First-principles data

amorphous In-Zn oxide (In:Zn = 5:1), Zn atom (neighbours O at 1.94, 2.03 and 2.07 Å; H at 1.72 and 1.77 Å; nearest metal Zn at 2.82 Å; 1.72 Å from the defect) at an O vacancy holding two H (charge +1; as two H on metals; the missing O was bonded to 4 In and 1 Zn; nearest metals Zn at 1.9 Å, In at 2.4 Å, In at 2.6 Å, In at 2.8 Å and In at 2.8 Å)
functional: HSE06 on r2SCAN geometries
remark: a learned potential made the glass; the structure isn't a minimum in HSE06; the isotropic part lacks core polarization; this form is never the stable one in HSE06
isotropic ⁶⁷Zn hyperfine coupling constant: -57.4 MHz
principal ⁶⁷Zn hyperfine coupling constant of smallest magnitude: -44.3 MHz
intermediate-magnitude principal value of the ⁶⁷Zn hyperfine tensor: -58.7 MHz
zinc-67 principal hyperfine parameter A of largest magnitude: -69.3 MHz

hydrogen-terminated Si(111) surface, reaction Si3H8(g) + H* → SiH3* + Si2H6(g) (exchange with a surface group; the molecule's Si atom gives one of its own H atoms to the leaving group, and takes the surface's) at a surface Si atom, 1.15 nm² cell
functional: transition-state theory on ωB97M-V//r2SCAN+rVV10 with a CCSD(T) cluster correction
remark: not checked against measurements; a higher saddle may lie on the way
log10 k_ads→TS (k in s⁻¹) at 800 °C: 3.7
log10 k_ads→TS (k in s⁻¹) at 1000 °C: 5.1

gaseous BHBr, name: bromohydridoboron
functional: binary-encounter-Bethe (BEB) theory on Hartree-Fock orbitals with an ωB97M-V threshold
remark: not checked against measurements
electron-impact ionization rate constant (Maxwellian EEDF, Te = 2 eV): 2.8e-16 m³/s
electron-impact ionization rate constant (Maxwellian EEDF, Te = 3 eV): 1.9e-15 m³/s
electron-impact ionization rate constant (Maxwellian EEDF, Te = 5 eV): 1.1e-14 m³/s
electron-impact ionization rate constant (Maxwellian EEDF, Te = 10 eV): 5.1e-14 m³/s

α-cristobalite SiO2(101) with 4.9 Q³ silanols/nm², O atom (in C6H19N3OTa; bonded to H and Ta; accepting 2 H bonds from O, donating an H bond to O) of the adsorbed product of the step O-Ta(NMe2)4* + H2O → O-Ta(NMe2)3(OH)* + HNMe2 (earlier: Ta(NMe2)5 binds at O-H and loses NMe2 as HNMe2), coverage 0.61 per nm²
functional: PBEsol ΔSCF on r2SCAN+rVV10 geometries
remark: not checked against measurements; the product may have lower forms
ΔEB(O 1s) relative to O bound to 2 H in H2O(g): -3.04 eV